Computed values

When molybdenum diffusion along the CSL heterointerface of Ru(0001) and Ti-terminated TiN(111) (16:13 surface unit cells, twist angle 13.9°, in-plane strain in TiN of 0.3% and 0.3%) is calculated with DFT (PBEsol) (remark: the same calculation in r2SCAN missed its lab check; an idealized interface), the activation energy for migration of the Mo–vacancy pair on Ru sites along [2-1-10] is 2.69 eV and the activation energy for migration of the Mo–vacancy pair on Ru sites along [01-10] is 2.69 eV.